1. Li2NbV3O8 [P4332]: r2SCAN+U density 4.28 g/cm³, energy above competing phases 21 meV/atom